Simulation summary

gallium arsenide, beryllium substituting for gallium next to the arsenic vacancy (Be_Ga–V_As), Cs geometry, charge q = 0
functional: r2SCAN
Be–As separation averaged over 3 neighbours of the defect's beryllium atom (64-site supercell, single-k-point sampling): 2.216 Å
net μ_spin: 0 μB